Calculations on Cu$_4$Al (0001) (P$\bar{3}$m1) (20.3 Å slab) with vdW-DF3-opt1 (remark: doubtful) yield an electron work function of 5.2 eV.